First-principles data

Within HSE06-D3(BJ)//r²SCAN+rVV10, the reaction O-[C5H13O2Si]* + Hf(NEtMe)4 → O-Hf(NEtMe)3* + [C5H13O2Si]NEtMe (Hf(NEtMe)4 = tetrakis(ethylmethylamido)hafnium) at a full inhibitor layer of trimethoxy(propyl)silane (bound by Si(nPr)(OMe)3 + H* → SiC5H13O2* + CH4O; 2.8 per nm²), less one molecule per cell, on amorphous SiO2 with 4.1 OH per nm² (1.45 nm² cell) (remark: not checked against measurements; one patch of a glass that a learned potential made; the slab has a lower form) is found to have a TS energy relative to separated reactants of 1.42 eV, a ΔE$_{r}$ for forming the adsorbed products from the non-interacting reactants of 0.79 eV and an overall reaction energy, separated reactants to separated products of -0.46 eV.